DFT results

At the GGA-PBEsol level, the band of the Si-O stretch of O bonded to Hf and Si (mixed with the Hf-O stretch of O bonded to Hf and Si; one mode per cell) at the reacting site after the step O-HfCl3* + H2 → O-HfHCl2* + HCl (earlier: HfCl4 binds at O-H and loses Cl as HCl) on α-cristobalite SiO2(101) with a single-silanol density of 4.9 nm⁻² (cell area 1.6 nm²) (remark: not checked against measurements; the product may have lower forms; rough, from few k-points) shows a per-cell infrared absorption intensity summed over x and y in the surface plane of 310 km/mol.